When VMnFeAl [F-43m] is calculated with DFT-LDA, the average DOS within approximately ±0.2 eV of the Fermi level is 0.964 states/eV per atom, the average vF is 2.081 10⁵ m/s, the spin polarization around the Fermi energy is -32.57 % and the max. atomic spin moment ms is 0.459 μB. When RuPt [P4/mmm] is calculated with HSE06 hybrid DFT, the theoretical band-gap energy is 0.00 eV. When LuCoGa₅ [P4/mmm] is calculated with MACE-MPA-0 (machine-learned potential), the mean atomic volume is 16.9 Å³/atom. When Ag₂MgCl₂Br₂ [Cmmm] is calculated with SevenNet-0+D3(BJ) (machine-learned potential) (remark: without LO-TO splitting), the highest phonon wavenumber at q = 0 (without LO–TO splitting) is 260 cm-1. When CBrAs [R3m] is calculated with DFT-LDA, the theoretical minimum direct energy gap is 2.371 eV. We ran HSE06+D3 on AuCl₃ [P2₁/c] (at 8 GPa) and found that its theoretical minimum direct energy gap is 2.401 eV. We ran DFT (PBEsol) on Sc4RuCo2Zn [R-3m] and found that its formation energy is -0.40 eV per atom. We ran DD-r2SCANH on Ba₂AlNbO₆ [Fm3̄m] (+1% biaxial strain in the (111) plane) and found that its theoretical minimum direct energy gap is 5.182 eV.